Compound & Space group & Case & Functional & Remark & Result \\
\hline
MnSbSe4 & P2/m & at 600 K & r2SCAN+rVV10 & metallic, and in good metals electrons carry most of the heat; the lattice part leaves out scattering by electrons, so may be too high & lattice thermal conductivity (a) 0.58 W/(m K); lattice thermal conductivity (b) 4.6 W/(m K); lattice thermal conductivity (c) 4.0 W/(m K) \\
Bi2NiPtO6 & No. 146 & at 600 K & r2SCAN+U & - & lattice thermal conductivity 2.5 W/(m K); isotopically pure lattice thermal conductivity 2.5 W/(m K); lattice thermal conductivity in 100 nm grains 1.9 W/(m K); lattice thermal diffusivity 0.81 mm²/s; isochoric heat capacity 3.12 MJ/(m³ K); heat capacity weighted anharmonic linewidth percent of frequency 7.5 \\